ScZrN2 (P4/mmm)
functional: r2SCAN
electron-phonon resistivity at 300 K: 11 μΩ-cm